clean Mo(110), inhibitor layer of hexanethiol (bound by HexSH → C6H13S* + ½ H2), 1.54 nm² cell, 0.7 molecules per nm²
functional: r2SCAN+rVV10
average S-Mo distance in the surface bonds: 2.43 Å
mean charge of a molecule's largest adsorbed fragment from Bader analysis: -0.64 e
supercell dipole moment change from the uninhibited surface, positive when the positive end points to the vacuum: 0.69 e Å